TiRh₅ (No. 65) / BEEF-vdW / DOS near EF (about ±0.2 eV) 1.143 states/eV per atom
Sn₄ZnS₂Se₃ (No. 44), cell parameters taken from Cd₄ZnS₂Se₃ / r2SCAN / mean NN distance 2.509 Å / mean distance between the tin site and the 4 closest atoms 2.764 Å
BaCaPdCd (No. 160) / HSE06 / calculated VBM–CBM gap 0.00 eV
KLi2Cu3P2 (R-3m) / r2SCAN+rVV10 (remark: doubtful: the gap is so narrow that the bands may be inverted) / harmonic average of the effective mass of holes over crystal directions 0.135 m_e